First-principles data

Within r²SCAN, intermetallic MnPt2Cu5 (space group Pbam) is found to have a Drude plasma frequency of 4.98 eV, a Fermi-surface rms average of vF of 6.79 ×10⁵ m/s, an electrical resistivity times electron MFP of 14.5 ×10⁻¹⁶ Ω m², a ħω_p,min of 4.83 eV, a maximum plasma frequency of 5.06 eV and a product of resistivity and electron mean free path along the most favourable axis of 12.7 ×10⁻¹⁶ Ω m². intermetallic YNi2Al2 (space group I4/mmm) was studied in r²SCAN, where its per-atom electron population of the occupied Y(4d) states equals 2.1, its centroid of the occupied Y 4d PDOS (EF = 0) equals -2.41 eV, its per-atom electron population of the occupied Ni(3d) states equals 8.9, its centroid of the occupied Ni 3d PDOS (EF = 0) equals -2.11 eV, its per-atom electron population of the occupied Al(3p) states equals 2.3 and its centroid of the occupied Al 3p PDOS (EF = 0) equals -3.35 eV. Within r²SCAN, intermetallic Ac5TlAl5 (space group P-6m2) is found to have an average Bader volume per Ac atom of 30.6 Å3, an average Bader volume per Tl atom of 45.6 Å3 and an average Bader volume per Al atom of 25.0 Å3. Within r2SCAN+rVV10, Pb2Sn3S8 (lead tin sulfide) (space group C2/m) is found to have a m*h (5° off [10−1]) of 0.42 mₑ, a hole effective mass along [010] of 0.83 mₑ and a hole effective mass at 26° from the normal to the ab plane of 1.4 mₑ. CaRuF5 (calcium ruthenium fluoride) (space group C2/c) was studied in r²SCAN, where its critical temperature for antiferromagnetic order equals 1.7 K, its MFA critical temperature Tc equals 5.1 K and its Curie–Weiss temperature equals -4.6 K. Within r²SCAN, La5Ru2Ge (lanthanum ruthenium germanide) (space group I4/mcm) is found to have a density ρ of 7.45 g cm⁻³. Within r²SCAN, intermetallic MgTi2Pd3 (space group P4/mmm) is found to have a Vzz(Mg) of -0.19 ×10²¹ V/m², a Mg-site field-gradient asymmetry parameter of 0.00, an abs(CQ) for Mg of 0.909 MHz, a highest NQR transition frequency for Mg of 0.273 MHz, a Vzz(Ti) of 0.47 ×10²¹ V/m² and a Ti-site field-gradient asymmetry parameter of 0.00. Within r²SCAN, NaHg6F12 (space group R-3) is found to have a Drude plasma frequency of 2.33 eV, a Fermi-surface rms average of vF of 6.37 ×10⁵ m/s, an electrical resistivity times electron MFP of 59.3 ×10⁻¹⁶ Ω m², a ħω_p,min of 2.29 eV, a maximum plasma frequency of 2.35 eV and a product of resistivity and electron mean free path along the most favourable axis of 58.9 ×10⁻¹⁶ Ω m².